SevenNet-l3i5 (machine-learned potential) predicts that Ca3MgO (Pm-3m) has a volume of 25.5 Å³/atom.
r2SCAN meta-GGA predicts that Hg3Mn3Se4Te2 (P3m1) (remark: not the ground state) has a net moment of 1.25 μB/atom.
DFT (PBEsol) gives cubic silver tantalum selenide Ag3TaSe4 (P-43m) an energy of formation of -0.38 eV/atom.
r2SCAN meta-GGA predicts that tetragonal ScSbS (P4/nmm) has a phonon-limited resistivity at 300 K of 14.8 μΩ cm.
BEEF-vdW gives hexagonal tin iron germanide SnFe3Ge2 (P6/mmm) (-0.5% uniaxial deformation along [11-20]) a calculated band gap of 0.00 eV.
PET-OMat-S (machine-learned potential) gives tetragonal Nb-Zn-Pt compound Nb3ZnPt4 (I4/mmm) a shear modulus (Hill average) of 79.68 GPa, a Young's modulus (Hill average) of 211.9 GPa, a highest zone-centre vibration of the computed cell of 229.4 cm⁻¹, an energy of mixing from NbPt and ZnPt in the P4/mmm structure of 130.0 meV/atom, a Poisson's ratio (Hill average) of 0.329 and a longitudinal speed of sound in a polycrystal of 4.663 km/s.
HSE06 hybrid DFT predicts that tetragonal gold magnesium aluminum telluride AuMg2AlTe4 (I-42m) (P = 1.5 GPa) has a calculated band gap of 2.20 eV.
r2SCAN meta-GGA predicts that Zn4CuSi (P4/mmm) has a density of states within about 0.2 eV of the Fermi level of 0.248 states/eV per atom, a Drude plasma energy (mean over directions) of 7.456 eV, a Drude plasma energy (in the basal plane) of 7.505 eV, a Drude plasma energy (along c) of 7.356 eV, a resistivity times mean free path, ρλ (mean over directions) of 10.76 10⁻¹⁶ Ω m² and a resistivity times mean free path, ρλ (in the basal plane) of 10.72 10⁻¹⁶ Ω m².
r2SCAN meta-GGA predicts that trigonal NbW3Si2C6 (P3m1) has an energy of formation of 0.25 eV/atom.
DFT-LDA gives monoclinic SiAs (C2/m) (at 3 GPa) a volume of 19.9 Å³/atom.
DFT (PBEsol) predicts that monoclinic GaTlCl2F4 (C2/m) has a lowest optical phonon at the zone centre (negative if imaginary) of 58.49 cm⁻¹.
DFT (PBEsol) gives tetragonal SiS2 (shear strain of +1.12% between the [110] and [001] directions) a static permittivity of 7.9.
PET-OMAD-S (machine-learned potential) gives MgTi5 (P-6m2) a lowest optical phonon at the zone centre (negative if imaginary) of 59.33 cm⁻¹.
rev-vdW-DF2 gives Cs2Ta2TeSSe4 (P1) a volume of 31.2 Å³/atom.
CAM-B3LYP predicts that SrAl4O7 (C2/c) (+1% biaxial strain in the (001) plane) has a calculated smallest direct gap of 8.727 eV. Measurements on SrAl4O7 (C2/c) find an optical gap of 5.11 eV (powder, doped with 15% Dy3+, combustion synthesis, UV absorption).
WC predicts that MgZn2SSe2 (Cm) (remark: doubtful: it includes the strain energy of another functional's geometry) has an energy of formation of -0.91 eV/atom.